First-principles data

## BaSrMgTe₃ [Cmcm], on the lattice of BaCaMgTe3
optB88-vdW results
theoretical energy gap: 1.53 eV

## Ba2SrLaO4 [C2/m]
r2SCAN meta-GGA results
theoretical energy gap: 0.00 eV

## Sr2GeO4 [I4/mmm], +1.5% biaxial strain in the (001) plane
HSEsol results
theoretical energy gap: 4.29 eV

## WMoSi₂C₄ [P3m1], +1% uniaxial strain along [0001]
SCAN results
theoretical energy gap: 0.00 eV

## Ag₂CdVTe₄ [I4̄2m], -1.5% uniaxial strain along [001]
PBEsol+DMFT results
theoretical energy gap: 0.00 eV

## BiSb3S4Te2 [Cm], -2% uniaxial strain along [010]
HISS results
theoretical energy gap: 1.03 eV

## CdGa₄Bi₄S [R3m]
r2SCAN meta-GGA results
theoretical energy gap: 0.00 eV

## ordered Hf₀.₅Ti₀.₅Al₃ [P6̄m2]
r2SCAN+D3(BJ) results
theoretical energy gap: 0.00 eV

## Ru4Al3Sn [Pmmm]
HSE06 hybrid DFT results
theoretical energy gap: 0.00 eV

## In₂SiGeS₆ [Cm]
M06 results
theoretical energy gap: 2.58 eV

## Ca₂AuN [R3m], on the lattice of Sr2AuN
HSE06 hybrid DFT results
remark: doubtful: the result may have an error that comes from the set-up or the analysis
theoretical energy gap: 0.82 eV

## chalcopyrite AgGaSe₂, at 6 GPa
HSE06 hybrid DFT results
theoretical energy gap: 1.64 eV
measured: AgGaSe2 (chalcopyrite, I-42d) at ambient pressure: band gap 1.8 eV (298 K, direct)